Computed values

r²SCAN predicts that ThPb<sub>3</sub>K<sub>2</sub>F<sub>12</sub> (space group P-6) has a volume per atom of 16 A^3/atom.

r2SCAN+U gives AuFeO<sub>2</sub> (space group P6<sub>3</sub>/mmc) a maximum atomic magnetic moment μ<sub>max</sub> of 3.99 μ_B, a spontaneous magnetization of 0.00 T and a ferromagnetic stabilization energy relative to the lowest competing magnetic order of -15 meV per magnetic atom.